Computed values

Ba₃Lu₂Zn₅O₁₁ in F4̄3m | r2SCAN meta-GGA | magnitude of e²qQ/h at the Lu site 14.1 MHz | Lu NQR frequency ν_NQR (highest line) 3.03 MHz
Na₂B₂S₇ in C2/c | r2SCAN meta-GGA | magnitude of e²qQ/h at the B site 0.133 MHz | B NQR frequency ν_NQR (highest line) 0.076 MHz
Zr6InC in R-3 | r2SCAN meta-GGA | magnitude of e²qQ/h at the In site 33.9 MHz | In NQR frequency ν_NQR (highest line) 5.64 MHz | principal EFG component Vzz at the C site 0.18 ×10²¹ V/m² | asymmetry parameter of the electric field gradient at C 0.00
DyRu2Ge2 in I4/mmm | r2SCAN meta-GGA | magnitude of e²qQ/h at the Ge site 32.0 MHz | Ge NQR frequency ν_NQR (highest line) 5.34 MHz
ordered Ba₀.₅Sr₀.₅Sn₂ in P2/m | r2SCAN meta-GGA | magnitude of e²qQ/h at the Sr site 16.8 MHz | Sr NQR frequency ν_NQR (highest line) 2.76 MHz
MoCrNi6 in Fmmm | r2SCAN meta-GGA | magnitude of e²qQ/h at the Cr site 3.01 MHz | Cr NQR frequency ν_NQR (highest line) 1.54 MHz
Ba2CaTe3 in P-3m1 | r2SCAN+rVV10 | magnitude of e²qQ/h at the Ca site 0.496 MHz | Ca NQR frequency ν_NQR (highest line) 0.106 MHz
InCrTe2 in R-3m | r2SCAN+rVV10 | magnitude of e²qQ/h at the Cr site 3.36 MHz | Cr NQR frequency ν_NQR (highest line) 1.68 MHz | principal EFG component Vzz at the Te site 5.81 ×10²¹ V/m² | asymmetry parameter of the electric field gradient at Te 0.00
Ba₂PrRuO₆ in C2/m | r2SCAN meta-GGA | magnitude of e²qQ/h at the Ru site 3.51 MHz | Ru NQR frequency ν_NQR (highest line) 1.05 MHz
CoV₂S₆ in C2/m | r2SCAN+rVV10 | magnitude of e²qQ/h at the V site 2.36 MHz | V NQR frequency ν_NQR (highest line) 0.486 MHz
Ca₂EuV₂O₈ in R3̄m | r2SCAN meta-GGA | magnitude of e²qQ/h at the Eu site 603 MHz | Eu NQR frequency ν_NQR (highest line) 181 MHz | principal EFG component Vzz at the V site -0.90 ×10²¹ V/m² | asymmetry parameter of the electric field gradient at V 0.00 | magnitude of e²qQ/h at the V site 1.13 MHz | V NQR frequency ν_NQR (highest line) 0.241 MHz
CaPt₃Ga₄ in P4/mmm | r2SCAN meta-GGA | magnitude of e²qQ/h at the Ga site 4.66 MHz | Ga NQR frequency ν_NQR (highest line) 2.34 MHz
Sr₂Pd₆InSb in C2/m | r2SCAN meta-GGA | magnitude of e²qQ/h at the In site 463 MHz | In NQR frequency ν_NQR (highest line) 77.0 MHz | principal EFG component Vzz at the Sb site -9.16 ×10²¹ V/m² | asymmetry parameter of the electric field gradient at Sb 0.64 | magnitude of e²qQ/h at the Sb site 120 MHz | Sb NQR frequency ν_NQR (highest line) 33.8 MHz
TiNb₂In in P4/mmm | r2SCAN meta-GGA | magnitude of e²qQ/h at the Nb site 25.2 MHz | Nb NQR frequency ν_NQR (highest line) 4.10 MHz | principal EFG component Vzz at the In site -4.84 ×10²¹ V/m² | asymmetry parameter of the electric field gradient at In 0.00 | magnitude of e²qQ/h at the In site 90.3 MHz | In NQR frequency ν_NQR (highest line) 15.0 MHz
La₄OS₄Cl₂ in Cmc2₁ | r2SCAN meta-GGA | magnitude of e²qQ/h at the Cl site 4.04 MHz | Cl NQR frequency ν_NQR (highest line) 2.04 MHz
CuInCl₄ in I4̄ | r2SCAN+rVV10 | magnitude of e²qQ/h at the In site 12.4 MHz | In NQR frequency ν_NQR (highest line) 2.07 MHz | principal EFG component Vzz at the Cl site 15.1 ×10²¹ V/m² | asymmetry parameter of the electric field gradient at Cl 0.72 | magnitude of e²qQ/h at the Cl site 29.8 MHz | Cl NQR frequency ν_NQR (highest line) 16.1 MHz
MgMn₂Ga₂ in P4/mbm | r2SCAN meta-GGA | magnitude of e²qQ/h at the Mn site 33.7 MHz | Mn NQR frequency ν_NQR (highest line) 8.99 MHz | principal EFG component Vzz at the Ga site 3.26 ×10²¹ V/m² | asymmetry parameter of the electric field gradient at Ga 0.68 | magnitude of e²qQ/h at the Ga site 13.5 MHz | Ga NQR frequency ν_NQR (highest line) 7.23 MHz
MgTaB4 in Immm | r2SCAN meta-GGA | magnitude of e²qQ/h at the Ta site 574 MHz | Ta NQR frequency ν_NQR (highest line) 123 MHz | principal EFG component Vzz at the B site 0.77 ×10²¹ V/m² | asymmetry parameter of the electric field gradient at B 0.31 | magnitude of e²qQ/h at the B site 0.753 MHz | B NQR frequency ν_NQR (highest line) 0.383 MHz
Ti₂Ta₂Zn in Fmmm | r2SCAN meta-GGA | magnitude of e²qQ/h at the Ta site 838 MHz | Ta NQR frequency ν_NQR (highest line) 179 MHz | principal EFG component Vzz at the Zn site -6.65 ×10²¹ V/m² | asymmetry parameter of the electric field gradient at Zn 0.62 | magnitude of e²qQ/h at the Zn site 19.6 MHz | Zn NQR frequency ν_NQR (highest line) 5.53 MHz
LaCuGaGe₂ in I4̄m2 | r2SCAN meta-GGA | magnitude of e²qQ/h at the Cu site 9.96 MHz | Cu NQR frequency ν_NQR (highest line) 4.98 MHz | principal EFG component Vzz at the Ga site -0.78 ×10²¹ V/m² | asymmetry parameter of the electric field gradient at Ga 0.00 | magnitude of e²qQ/h at the Ga site 3.22 MHz | Ga NQR frequency ν_NQR (highest line) 1.61 MHz
cubic BaPtAs | r2SCAN+rVV10 | magnitude of e²qQ/h at the As site 31.8 MHz | As NQR frequency ν_NQR (highest line) 15.9 MHz
Ag₆GaSb in P4/mmm | r2SCAN meta-GGA | magnitude of e²qQ/h at the Sb site 45.2 MHz | Sb NQR frequency ν_NQR (highest line) 13.6 MHz
LaRh₆GeSi₃ in P6̄m2 | r2SCAN meta-GGA | magnitude of e²qQ/h at the Ge site 11.2 MHz | Ge NQR frequency ν_NQR (highest line) 1.87 MHz | principal EFG component Vzz at the Si site 2.86 ×10²¹ V/m² | asymmetry parameter of the electric field gradient at Si 0.25
Sr₂Pd₄BiSb₃ in P4̄m2 | r2SCAN meta-GGA | magnitude of e²qQ/h at the Bi site 553 MHz | Bi NQR frequency ν_NQR (highest line) 92.2 MHz
ordered TiNiRhGa₀.₅Al₀.₅ in P4̄m2 | r2SCAN meta-GGA | magnitude of e²qQ/h at the Al site 0.943 MHz | Al NQR frequency ν_NQR (highest line) 0.283 MHz
La2Pd2Ag in P4/mbm | r2SCAN meta-GGA | magnitude of e²qQ/h at the Pd site 142 MHz | Pd NQR frequency ν_NQR (highest line) 40.8 MHz | principal EFG component Vzz at the Ag site 7.07 ×10²¹ V/m² | asymmetry parameter of the electric field gradient at Ag 0.00
LaZn2Al4 in Cmmm | r2SCAN meta-GGA | magnitude of e²qQ/h at the Zn site 2.51 MHz | Zn NQR frequency ν_NQR (highest line) 0.721 MHz
K₃AlBi₂ in Ibam | r2SCAN+rVV10 | magnitude of e²qQ/h at the Bi site 411 MHz | Bi NQR frequency ν_NQR (highest line) 68.3 MHz
Cu₂CdSiTe₂S₂ in Fmm2 | r2SCAN meta-GGA | magnitude of e²qQ/h at the S site 16.9 MHz | S NQR frequency ν_NQR (highest line) 8.61 MHz
ordered Ba₀.₅Sr₀.₅PtAs in P3̄m1 | r2SCAN+rVV10 | magnitude of e²qQ/h at the Sr site 18.6 MHz | Sr NQR frequency ν_NQR (highest line) 3.11 MHz | principal EFG component Vzz at the As site -10.8 ×10²¹ V/m² | asymmetry parameter of the electric field gradient at As 0.00 | magnitude of e²qQ/h at the As site 81.5 MHz | As NQR frequency ν_NQR (highest line) 40.8 MHz
Cs₂RbInCl₆ in Pmmn | r2SCAN+rVV10 | magnitude of e²qQ/h at the Rb site 5.79 MHz | Rb NQR frequency ν_NQR (highest line) 3.34 MHz | principal EFG component Vzz at the In site 0.00 ×10²¹ V/m²
BaTiP₂S₈ in P3̄ | r2SCAN meta-GGA | magnitude of e²qQ/h at the Ti site 1.55 MHz | Ti NQR frequency ν_NQR (highest line) 0.332 MHz | principal EFG component Vzz at the P site -2.55 ×10²¹ V/m² | asymmetry parameter of the electric field gradient at P 0.00